Computed values

Task: estimate the r2SCAN+rVV10 result for a surface O atom (bonded to 3 Zr, and to S of the adsorbate; 0.2 Å below the adsorbate-free surface's top heavy atom) beside reacted SF4 (split into F3S (on O and Zr) and F (on Zr)) on clean monoclinic ZrO2(-111) slab (at a coverage of 0.75/nm²) (remark: other products may be lower).
Answer: shortest O–Zr bond length 2.32 Å, distance from O to its farthest bonded Zr neighbor 2.70 Å and surface–adsorbate O–S bond length 1.52 Å